Simulation summary

We ran r²SCAN+rVV10 on a single Bi atom adsorbed at an A-type, square-microfaceted step of Rh(111) (remark: the slab's magnetism may be an artefact) and found that its E_step − E_terrace (adatom at the lower step edge) is -0.929 eV.
When a single Ti adatom at an A step (with a square microfacet) of Re(0001) is calculated with r²SCAN+rVV10, the E_step − E_terrace (adatom at the lower step edge) is -1.015 eV.
When an individual Au adatom at the Os(0001) B-step with triangular microfacets is calculated with RPBE, the E_step − E_terrace (adatom at the lower step edge) is -0.316 eV.
When a single Ti atom adsorbed at an A-type, square-microfaceted step of Ir(111) is calculated with DFT-PBEsol, the E_step − E_terrace (adatom at the lower step edge) is -1.214 eV.
We ran RPBE on a single Ru adatom at a densely packed step edge of Nb(110) (remark: the adatom is metastable, as it's lower once it enters or rearranges the surface; the slab's magnetism may be an artefact) and found that its E_step − E_terrace (adatom at the lower step edge) is -0.622 eV.
We ran r²SCAN+rVV10 on a single Ru adatom at a B step (with a triangular microfacet) of Hf(0001) (remark: the adatom is metastable, as it's lower once it enters or rearranges the surface; the slab's magnetism may be an artefact) and found that its E_step − E_terrace (adatom at the lower step edge) is -1.007 eV.
When a single Mg atom adsorbed at an A-type, square-microfaceted step of Pt(111) is calculated with RPBE, the E_step − E_terrace (adatom at the lower step edge) is -0.859 eV.
When an individual Ti adatom at the Pd(111) B-step with triangular microfacets is calculated with r²SCAN+rVV10 (remark: the adatom is metastable, as it's lower once it enters or rearranges the surface; the slab's magnetism may be an artefact), the E_step − E_terrace (adatom at the lower step edge) is -1.066 eV.